Task: estimate the DFT-HSE06 result for the Si⁰–Si²⁺–O diffusion pathway for hydrogen in the +1 charge state at the interface between (001) silicon and SiO₂ (model A, entry 20: Si–Si = 2.36 Å, Si–O–Si = 139°).
Answer: formation energy relative to the atom in crystalline Si and a host with the same charge -1.38 eV, energy change in the hop -0.168 eV and migration barrier 1.66 eV